Computed values

Task: estimate the ωB97X-D3(BJ) result for gaseous VCl3(NHtBu) (name: (tert-butylamido)trichlorovanadium).
Answer: stockholder (Hirshfeld) charge on V 0.36 e, minimum Hirshfeld atomic charge q(Cl) -0.16 e, highest q_Hirshfeld among the Cl atoms -0.15 e, Hirshfeld charge of the NHtBu ligand 0.10 e, Hirshfeld N_α − N_β for the V atom 1.02 and lowest Hirshfeld spin population (N_α − N_β) on one Cl atom 0.01